Q: What does DFT (r2SCAN) give for Hf4MnIr2 (R-3m)?
A: The volume is 18.7 Å³ per atom.

Task: estimate the r2SCAN+rVV10 result for C14H14ClNO4 (Cc).
Answer: electrons per atom (filled shells, N 2p) 3.5, band centre from the valence band top (filled shells, N 2p) -5.70 eV, electrons per atom (filled shells, Cl 3p) 5.1 and band centre from the valence band top (filled shells, Cl 3p) -3.54 eV

Task: estimate the DFT (r2SCAN) result for TlHg3F7 (C2/m).
Answer: mean Bader charge (Tl) 0.93 e, mean Bader charge (Hg) 1.33 e and mean Bader charge (F) -0.70 e

Q: What does DFT (r2SCAN) give for Gd2YMg3Rh2Cu (Amm2)?
A: The magnetisation is 0.93 T and the spin polarisation at Fermi level is 3 %.

Task: estimate the r2SCAN+rVV10 shifted to the HSE06 gap result for SrSn2Se3 (Pmc2_1).
Answer: theoretical onset above band gap 0.50 eV, onset of direct absorption at 10 per μm 1.84 eV, direct absorption at 589 nm 21 per μm and efficiency of an ideal solar cell 0.5 μm thick by direct absorption 17.2 %

Q: What does r2SCAN+U shifted to the HSE06 gap give for Mn3Ti(PO4)4 (Pm)?
A: The refractive index at long wavelengths is 1.97, the electronic permittivity is 3.88, the refractive index at 589 nm is 1.83, the birefringence at long wavelengths is 0.220, the birefringence at 589 nm is 0.310 and the onset of direct absorption at 1 per μm is 1.61 eV.

Q: What does DFT (r2SCAN) give for Ti12RhAl3 (P4/mmm)?
A: The volume is 16.4 Å³ per atom.

Q: What does r2SCAN+rVV10 give for Pa6P2Te3S (C2/m)?
A: The band centre from the Fermi level (filled shells, Te 5s) is -12.42 eV, the electrons per atom (filled shells, Te 5p) is 4.0, the band centre from the Fermi level (filled shells, Te 5p) is -4.14 eV, the electrons per atom (filled shells, S 3p) is 3.9 and the band centre from the Fermi level (filled shells, S 3p) is -5.52 eV.